DFT results

With PBEsol on HSE06 geometries, we obtain for the La(Hf)–Si(Hf) complex in ordered Hf0.5Zr0.5O2 [Pc] (polar orthorhombic phase, Hf and Zr in alternate (001) planes, charge 0, spin 1/2, about C1 symmetry, nucleus: Zr with 7 O at 2.06 to 2.33 Å, 2.17 Å from the atom with the most spin) (remark: a lower, rearranged state exists; the isotropic part lacks core polarization) a Zr-91 spin-dipolar hyperfine constant A_dip (A∥ = A_iso + 2A_dip) of -2.95 MHz.
With r2SCAN+rVV10, we obtain for the clean Ru(10-10) surface after uptake of 6.5 S atoms/nm² (periodic surface cell, 0.92 nm² in area) (remark: from a provisional projection; r2SCAN+rVV10's magnetism here may be an artefact) an avg. ICOHP (Ru–Ru back bonds, intact), before modification, surface Ru binding 1 added S of -1.59 eV and a final-state average ICOHP of the unbroken back bonds to Ru of surface Ru atoms having 1 added S neighbours of -1.48 eV.
Calculations on hydrogen interstitial (H_i) in amorphous In-Zn oxide with In:Zn = 1:5 (averaged across sites) with r²SCAN (remark: a learned potential made the glass; not checked against measurements; some of its traps are shallow in r2SCAN, and may ionise in a larger cell) yield an energy difference at charge -1 (hydroxyl next to two trapped electrons minus hydride) of -0.13 eV.
Calculations on one impact of a neutral 25 eV Ar atom on bare TiN(100) surface (at normal incidence, aiming point 0.1 Å from the center of the largest gap between surface atoms, line of incidence 1.40 and 1.58 Å from two surface N atoms, substrate at 0 K, depths relative to the highest substrate atom, positive into the substrate) with r2SCAN molecular dynamics (remark: one trajectory, not a mean) yield a projectile–nearest-atom separation at 37.1 fs of 1.84 Å, a projectile–nearest-atom separation at 78.8 fs of 2.42 Å, a projectile–nearest-atom separation at 101.3 fs of 2.70 Å, a projectile–nearest-atom separation at 118.1 fs of 2.80 Å, a projectile–nearest-atom separation at 149.3 fs of 3.44 Å and a projectile–nearest-atom separation at 163.5 fs of 4.08 Å.